First-principles data

Formula & Symmetry & System & Functional & Remark & Lowest zone-center optical phonon frequency (negative if imaginary) [1/cm] \\
\hline
ordered Zn$_{0.5}$Cd$_{0.5}$SnPAs & #5 & - & PET-MAD-S 1.6 (machine-learned potential) & - & 64.28 \\
ordered MgAs$_{0.5}$P$_{3.5}$ & #1 & biaxially strained by -2% in the (001) plane & PET-MAD-S 1.6 (machine-learned potential) & - & 112.0 \\
HgSiSr & #194 & [0001] axis strained by +2.4%, remaining dimensions unchanged & DFT-r2SCAN & - & 49.03 \\
PbSiP2 & I-42d & on the lattice of CdSiP2 & DFT-r2SCAN & - & -88.98 \\
FePb$_2$ & #140 & - & HISS & doubtful: the result may have an error that comes from the set-up or the analysis & -417.7 \\
SrNi2Si2N & I4/mmm & +2% uniaxial strain along [100] & DFT-HSE06 & - & 137.5 \\
Hf$_3$Si$_5$ & #189 & - & DFT-HSE06 & - & 88.07 \\
CrAu3 & Pm-3m & on the lattice of CrIr3 & SevenNet-l3i5 (machine-learned potential) & - & 116.1 \\